Computed values

With r2SCAN meta-GGA, we obtain for α-cristobalite GeO$_{2}$ (P4$_{1}$2$_{1}$2) a one-dimensional rms displacement of Ge atoms at 298 K of 0.093 angstrom and a one-dimensional rms displacement of O atoms at 298 K of 0.121 angstrom.

Calculations on wurtzite-derived Zn$_{2}$PN$_{3}$ with r2SCAN meta-GGA yield a one-dimensional rms displacement of Zn atoms at 298 K of 0.071 angstrom, a one-dimensional rms displacement of P atoms at 298 K of 0.052 angstrom and a one-dimensional rms displacement of N atoms at 298 K of 0.064 angstrom.

Calculations on monoclinic strontium oxide SrO$_{2}$ (C2/c) with r2SCAN meta-GGA yield a one-dimensional rms displacement of Sr atoms at 298 K of 0.086 angstrom and a one-dimensional rms displacement of O atoms at 298 K of 0.103 angstrom.

With r2SCAN meta-GGA, we obtain for delafossite AgScO$_{2}$ (R-3m) a one-dimensional rms displacement of Ag atoms at 298 K of 0.111 angstrom, a one-dimensional rms displacement of Sc atoms at 298 K of 0.075 angstrom and a one-dimensional rms displacement of O atoms at 298 K of 0.078 angstrom.

Calculations on LaPd2Ga2 (P4/nmm) with r2SCAN meta-GGA yield a one-dimensional rms displacement of La atoms at 298 K of 0.113 angstrom, a one-dimensional rms displacement of Pd atoms at 298 K of 0.125 angstrom and a one-dimensional rms displacement of Ga atoms at 298 K of 0.123 angstrom.

With r2SCAN meta-GGA, we obtain for rhombohedral Sr$_{2}$NCl (R-3m) a one-dimensional rms displacement of Sr atoms at 298 K of 0.089 angstrom, a one-dimensional rms displacement of N atoms at 298 K of 0.096 angstrom and a one-dimensional rms displacement of Cl atoms at 298 K of 0.113 angstrom.

Calculations on SrPt(BO3)2 (R-3) with r2SCAN meta-GGA yield a one-dimensional rms displacement of Sr atoms at 298 K of 0.084 angstrom, a one-dimensional rms displacement of Pt atoms at 298 K of 0.060 angstrom, a one-dimensional rms displacement of B atoms at 298 K of 0.074 angstrom and a one-dimensional rms displacement of O atoms at 298 K of 0.088 angstrom.

With r2SCAN meta-GGA, we obtain for monoclinic SrZrGeO$_{5}$ (C2/c) a one-dimensional rms displacement of Sr atoms at 298 K of 0.122 angstrom, a one-dimensional rms displacement of Zr atoms at 298 K of 0.069 angstrom, a one-dimensional rms displacement of Ge atoms at 298 K of 0.067 angstrom and a one-dimensional rms displacement of O atoms at 298 K of 0.094 angstrom.